DFT results

1. LiCa2AgCl6 (space group R3), -1% biaxial strain in the (0001) plane: optPBE-vdW CBM effective mass 0.55 m_e
2. rhombohedral Al4C3 (space group R-3m), +3.38% shear strain between [0001] and [11-20]: SOGGA (remark: doubtful) CBM effective mass 0.35 m_e
3. LiLa2O3H (space group Immm), +3% shear strain between [100] and [010]: r²SCAN CBM effective mass 0.67 m_e
4. CSe (space group Pnma): MS-PBEl CBM effective mass 1.59 m_e
5. Xe (space group Im-3m), at 2 GPa: rVV10 CBM effective mass 0.31 m_e
6. Pb2TiSnO6 (space group Fm-3m): r²SCAN CBM effective mass 0.30 m_e
7. MgBe2Zn2S5 (space group R3m), -3% biaxial strain in the (10-10) plane, other dimensions held: GAM CBM effective mass 0.47 m_e
8. Mg2SeS (space group P-4m2), -1% uniaxial strain along [100]: HSE06 CBM effective mass 0.25 m_e
9. Cs2GeBr3Cl2I (space group Cm): GGA-PBEsol CBM effective mass 0.33 m_e
10. CsMg3ZnPAs2 (space group Pmm2), -1% biaxial strain in the (010) plane: r²SCAN CBM effective mass 0.32 m_e
11. InAl3PSb3 (space group R3m): GGA-PBEsol (remark: doubtful: the gap is so narrow that the bands may be inverted) CBM effective mass 0.07 m_e
12. Na2SeS (space group P63mc), -1.6% biaxial strain in the (10-10) plane: LDA CBM effective mass 0.34 m_e
13. C6Al2Cl10N2S4 (space group P-1): LDA (remark: doubtful) CBM effective mass 2.25 m_e
14. CuGa2PS2 (space group I-4m2), +4.5% uniaxial strain along [001], other dimensions held: GGA-PBEsol CBM effective mass 0.09 m_e
15. CdBi2O4 (space group C2/m): r²SCAN (remark: doubtful) CBM effective mass 0.76 m_e
16. Ga4AlB3P8 (space group Pmm2): TASK CBM effective mass 0.34 m_e
17. BeMnS2 (space group I-42d), at 1.5 GPa: GGA-PBEsol CBM effective mass 2.48 m_e
18. B4P3As (space group P3m1): rMGGAC CBM effective mass 0.34 m_e
19. BaLuAgS3 (space group Cmcm), +1% biaxial strain in the (001) plane, other dimensions held: r²SCAN CBM effective mass 0.64 m_e
20. CaTiN2O8 (space group P-3): mBJ (remark: doubtful) CBM effective mass 6.75 m_e
21. WAlO4 (space group C2/m), +1% biaxial strain in the (100) plane: LDA (remark: doubtful) CBM effective mass 3.32 m_e
22. NaLiMgZrSe4 (space group P2/m), -1% uniaxial strain along [100]: r²SCAN CBM effective mass 0.49 m_e
23. ZnAlNO (space group Pmc21): TASK CBM effective mass 0.30 m_e
24. Y2Si2O7 (space group Fd-3m): r²SCAN CBM effective mass 1.31 m_e
25. SrNiCl6 (space group R-3): r²SCAN CBM effective mass 2.13 m_e
26. ZrO2 (space group P3121), on the lattice of TiO2: GGA-PBEsol CBM effective mass 0.63 m_e
27. C3H12GaN (space group R3m): r²SCAN+D3(BJ) (remark: doubtful) CBM effective mass 2.00 m_e
28. Ba3HfTi2O9 (space group Amm2), -2.25% biaxial strain in the (010) plane: GGA-PBEsol CBM effective mass 1.55 m_e
29. TeAsI (space group P21/m), +2.4% biaxial strain in the (100) plane: r²SCAN+D3(BJ) CBM effective mass 0.25 m_e
30. YGaH6 (space group Fm-3m): AK13 CBM effective mass 0.56 m_e
31. Sn3SiS4Se4 (space group P2/m), +0.75% biaxial strain in the (100) plane: rev-vdW-DF2 CBM effective mass 0.34 m_e
32. C5H8S3 (space group C2/c): TASK CBM effective mass 2.69 m_e